According to rev-vdW-DF2, Zr2S3Se (Pm, monoclinic) has an effective mass of electrons of 0.52 m₀. At the PBEsol+D3(BJ) level, Be3HgS3Se (R3m, rhombohedral) shows a direction-averaged hole mass m_h (harmonic mean) of 0.647 m₀. According to SevenNet-l3i5 (machine-learned potential), Mg2Zn3STe4 (R3m, rhombohedral) has an incompressibility of 41 GPa. At the MACE-MPA-0 (machine-learned potential) level, Rh4PtIr3 (R-3m, rhombohedral) shows a Debye temperature (elastic) of 424.8 K.